We ran r²SCAN+rVV10 on a free-standing (110) film of 6 cation layers cut from tetragonal (P42/nmc) ZrO2 (indexed on a 3.6 × 3.6 × 5.2 Å cell, with 2 NH3 taken up on each face per 26 Å² cell) (remark: not checked against measurements; it may have no barrier to the lower form; only metastable) and found that its average bond length d_avg of surface O coordinated to 4 metal atoms is 2.23 Å, its Bader partial charge averaged over surface oxygen atoms bridging 4 cations is -1.35 e, its mean d(M–OH) for surface OH bonded to 2 cations is 2.20 Å and its average Bader charge on surface OH groups coordinated to 2 metal atoms is -0.74 e.

We ran r²SCAN+rVV10 on a T-phase (P42/nmc) HfO2 (110) film with 6 layers of metal ions and vacuum on both sides (hkl in the 3.6 × 3.6 × 5.2 Å cell setting, 3 H2O/26 Å² adsorbed on each face) (remark: not checked against measurements) and found that its average bond length d_avg of surface O coordinated to 4 metal atoms is 2.22 Å, its Bader partial charge averaged over surface oxygen atoms bridging 4 cations is -1.33 e, its mean d(M–OH) for surface OH bonded to 2 cations is 2.20 Å, its average Bader charge on surface OH groups coordinated to 2 metal atoms is -0.68 e and its average Bader charge q of non-cation-bound H2O at the surface is -0.01 e.

We ran r²SCAN+rVV10 on a freestanding Hf0.5Zr0.5O2 membrane with (111) faces and 2 cation layers, derived from the polar oIII polymorph (Pca2_1) (spontaneous polarization along c, Hf and Zr on alternating atomic planes, 1 F⁻ per 45 Å² added at the positive surface with an equal number of O exchanged for F at the negative one) (remark: not checked against measurements) and found that its average metal–oxygen bond distance for O bonded to 4 cations at the positively poled surface is 2.18 Å and its mean Bader charge qB of μ_4-O at the surface on the positive side of the polarization is -1.35 e.

We ran r²SCAN+rVV10 on a free-standing (210) film of 9 cation layers cut from rock salt (Fm-3m) MgO (bare) (remark: not checked against measurements) and found that its average bond length d_avg of surface O coordinated to 4 metal atoms is 2.06 Å, its Bader partial charge averaged over surface oxygen atoms bridging 4 cations is -1.66 e, its average bond length d_avg of surface O coordinated to 5 metal atoms is 2.04 Å and its Bader partial charge averaged over surface oxygen atoms bridging 5 cations is -1.66 e.

When a free-standing (0001) film of 8 cation layers cut from layered hexagonal (P63/mmc) ZnO (indexed on a 3.4 × 3.4 × 4.4 Å cell, bare) is calculated with r²SCAN+rVV10 (remark: not checked against measurements), the average bond length d_avg of surface O coordinated to 4 metal atoms is 2.04 Å and the Bader partial charge averaged over surface oxygen atoms bridging 4 cations is -1.26 e.